TaTiVSi6 in Fmm2 by PBEsol → electrical resistivity at 300 K 22 μΩ-cm
Ta2MoAsP2 in Amm2, #38 by PBEsol → electrical resistivity at 300 K 21 μΩ-cm
WMoRu4Rh2 in Amm2, #38, on the lattice of WMoRu4Ag2 by r²SCAN → electrical resistivity at 300 K 21 μΩ-cm